Calculated properties

Li(NH3)BH4 in Pnma
functional: r2SCAN+rVV10
principal component of the electric field gradient at the lithium site: -0.20 ×10²¹ V/m²
(V_xx − V_yy)/V_zz at the Li site: 0.04
unsigned quadrupole coupling constant (QCC) of Li: 0.196 MHz
highest nuclear quadrupole resonance frequency of lithium: 0.098 MHz
principal component of the electric field gradient at the boron site: 0.177 ×10²¹ V/m²
(V_xx − V_yy)/V_zz at the B site: 0.58

C4H8ClCuOS in P21/c, No. 14
functional: r2SCAN+rVV10
elastic tensor component C44: 13.9 GPa
elastic tensor component C55: 9.5 GPa
elastic tensor component C66: 13.8 GPa
elastic tensor component C15: -3.9 GPa
elastic tensor component C25: -4.9 GPa
elastic tensor component C35: 5.1 GPa

Eu2 In1 Nb1 O6 in P21/c, No. 14
functional: r²SCAN
total magnetic moment per atom: 1.40 μB/atom

Br1 Cl3 La4 O4 in P4mm, No. 99
functional: HSE06
theoretical band gap: 5.55 eV

Cu3 Sc2 in Fdd2, No. 43
functional: r²SCAN
bulk elastic modulus: 101 GPa

LaCuAuGa2 in Imm2
functional: r²SCAN
unsigned quadrupole coupling constant (QCC) of Cu: 2.71 MHz
highest nuclear quadrupole resonance frequency of copper: 1.43 MHz

F6 K2 Li1 Ru1 in I4/mmm, No. 139
functional: r²SCAN
K 3p PDOS per atom integrated over occupied states: 6.0
mean energy of the filled potassium 3p states measured from the valence band edge: -13.04 eV
Ru 4d PDOS per atom integrated over occupied states: 6.0
mean energy of the filled ruthenium 4d states measured from the valence band edge: -2.43 eV
F 2p PDOS per atom integrated over occupied states: 5.7
mean energy of the filled fluorine 2p states measured from the valence band edge: -5.22 eV

C11H20Cl3NO3 in P21
functional: r2SCAN+rVV10
C 2p PDOS per atom integrated over occupied states: 2.8
mean energy of the filled carbon 2p states measured from the valence band edge: -4.32 eV
H 1s PDOS per atom integrated over occupied states: 0.7
mean energy of the filled hydrogen 1s states measured from the valence band edge: -4.74 eV
O 2p PDOS per atom integrated over occupied states: 4.7
mean energy of the filled oxygen 2p states measured from the valence band edge: -2.79 eV

Mn1 Ni1 P2 in Pmc21, No. 26
functional: r²SCAN
shear modulus: 98.2 GPa
elastic modulus (E): 218 GPa
Poisson's ratio: 0.11
ρ: 6.02 g/cm3
modulus of hydrostatic compression: 88.5 GPa
universal anisotropic index: 0.27

F11 O1 V3 in Pc, No. 7
functional: r2SCAN+U+rVV10
principal component of the electric field gradient at the oxygen site: -3.97 ×10²¹ V/m²
(V_xx − V_yy)/V_zz at the O site: 0.17
unsigned quadrupole coupling constant (QCC) of O: 2.46 MHz
highest nuclear quadrupole resonance frequency of oxygen: 0.733 MHz

SrScPt2 in P4/mmm
functional: r²SCAN
average Bader charge of Sr: 1.31 e
average Bader charge of Sc: 1.69 e
average Bader charge of Pt: -1.50 e

Hf6 In1 Zn1 in P4/mmm, No. 123
functional: r²SCAN
unsigned quadrupole coupling constant (QCC) of In: 15.6 MHz
highest nuclear quadrupole resonance frequency of indium: 2.60 MHz